amorphous InZnO_x (In/Zn = 2/1), In atom (neighbours O at 2.05, 2.07, 2.09, 2.18 and 2.24 Å; nearest metal Zn at 2.90 Å; 2.28 Å from the defect) at an O vacancy (charge +2; the missing O was bonded to 4 In; nearest metals In at 2.1 Å, In at 2.3 Å, In at 2.5 Å, In at 2.6 Å and In at 3.3 Å) by HSE06 ΔSCF on r2SCAN geometries (remark: not checked against measurements; a learned potential made the glass; without the cell's charged background, about 0.2 eV higher per unit of positive charge) → In 3d BE shift vs. mean In BE of the defect-free film -0.08 eV